Task: estimate the HISS result for the (110) surface plane of Rh2ZnB in Cmcm (8.4 Å film).
Answer: near-Fermi-level density of states (DOS, window half-width ≈ 0.2 eV) 0.244 states/eV per atom

Task: estimate the r2SCAN meta-GGA result for V2Ga3 in P-1.
Answer: near-Fermi-level density of states (DOS, window half-width ≈ 0.4 eV) 0.433 states/eV per atom

Q: What does BLYP give for the (001) surface of Ag3Te2 in P-421m (20.5 Å film)?
A: The near-Fermi-level density of states (DOS, window half-width ≈ 0.2 eV) is 0.730 states/eV per atom.

Q: What does DFT (PBEsol) give for Ca4PtAu in P4/mmm?
A: The near-Fermi-level density of states (DOS, window half-width ≈ 0.2 eV) is 0.431 states/eV per atom, the arithmetic mean of the Voigt and Reuss shear moduli is 14.65 GPa, the modulus of elasticity (Hill average) is 39.38 GPa, the C11 is 61.27 GPa, the C12 is 44.20 GPa and the C13 is 21.74 GPa.

Task: estimate the rev-vdW-DF2 result for neutral interstitial Br in NiTcBr6 in P-31m (24-atom cell).
Answer: maximum host-atom displacement Δr_max 0.751 angstrom

Q: What does optB88-vdW give for Si8Ge3C3Sn2 in Pm (remark: doubtful: it includes the strain energy of another functional's geometry)?
A: The ΔE_mix vs. R3m Si4C3Sn and R3m Si4Ge3Sn is 161.6 meV atom⁻¹.

Q: What does r2SCAN meta-GGA give for Ge3Si4 in I-4m2?
A: The lattice parameter a is 3.914 angstrom and the c-axis lattice parameter is 38.70 angstrom.

Q: What does HSE06 hybrid DFT give for the (10-11) surface plane of Ta5Ni8 in R-3m (12.2 Å film)?
A: The work function Φ is 4.58 eV.